cubic MgLaAg2 (Fm-3m)
functional: vdW-DF-cx
atomic volume: 23.0 Å³/atom

tetragonal B2CTe (I-42d)
functional: PBEsol
elastic modulus C44: 175.5 GPa
Poisson's ratio νH in the Hill approximation: 0.177
polycrystalline longitudinal sound velocity: 7.897 km/s
polycrystalline shear wave velocity: 4.945 km/s
Debye temperature from elastic wave velocities: 721.2 K

TaVNi6 (Cmmm), +3% uniaxial strain along [100], other dimensions held
functional: HISS
mean density of states in a window of roughly ±0.2 eV centred on EF: 0.295 states/eV per atom
elastic strain energy: 12.20 meV per atom
uniaxial stress σ (positive in tension): 11.36 GPa

SrAg3AlGa (P63/mmc)
functional: HSE06
computed Eg: 0.00 eV

Sc3Co6AlIn2 (C2/m)
functional: LDA
mean density of states in a window of roughly ±0.4 eV centred on EF: 0.533 states/eV per atom

orthorhombic AgAuCuSbTe4 (P222)
functional: LDA
remark: doubtful: it includes the strain energy of another functional's geometry
formation energy: 0.06 eV atom⁻¹

hexagonal Zr2VC (P-6m2)
functional: SevenNet-0 (machine-learned potential)
polycrystalline shear modulus in the Voigt-Reuss-Hill approximation: 30.86 GPa
E_VRH: 84.60 GPa
elastic modulus C11: 188.8 GPa
elastic modulus C12: 97.20 GPa
elastic modulus C13: 68.85 GPa
elastic modulus C33: 149.0 GPa

hexagonal IrAgZn4Si2 (P-6m2), cell parameters taken from IrRhZn4Si2
functional: vdW-DF-cx
mean density of states in a window of roughly ±0.2 eV centred on EF: 0.252 states/eV per atom

tetragonal PtPdAgSi (P4mm)
functional: PBEsol
orientation-averaged ρλ product: 12.73 10⁻¹⁶ Ω m²
in-plane ρλ product: 12.08 10⁻¹⁶ Ω m²
bulk resistivity × MFP, c direction: 14.26 10⁻¹⁶ Ω m²
Poisson's ratio νH in the Hill approximation: 0.375
polycrystalline longitudinal sound velocity: 4.356 km/s
polycrystalline shear wave velocity: 1.947 km/s

tetragonal FePdCu2 (P4mm)
functional: PET-OMat-S (machine-learned potential)
elastic modulus C44: 91.05 GPa
Poisson's ratio νH in the Hill approximation: 0.325
polycrystalline longitudinal sound velocity: 4.848 km/s
polycrystalline shear wave velocity: 2.468 km/s
Debye temperature from elastic wave velocities: 351.8 K

orthorhombic MgSiPAs (I212121)
functional: BEEF-vdW
polycrystalline shear wave velocity: 3.356 km/s
Debye temperature from elastic wave velocities: 393.9 K

orthorhombic PtAuCuIn (F222)
functional: HISS
mean density of states in a window of roughly ±0.4 eV centred on EF: 0.244 states/eV per atom

orthorhombic TiMo2 (Cmcm)
functional: SCAN
mean density of states in a window of roughly ±0.2 eV centred on EF: 0.836 states/eV per atom

Ti2Te (P63/mmc), on the lattice of Pt2Te
functional: PBEsol
remark: without LO-TO splitting
ω_max(Γ): 282 cm-1

cubic Ta6SeS (Pm-3)
functional: OFR2
computed Eg: 0.00 eV

orthorhombic LaPd2SbAs (Cmcm), cell parameters taken from LaMn2SbAs
functional: PBEsol
lowest zone-centre optic mode frequency (negative when imaginary): -42.78 cm-1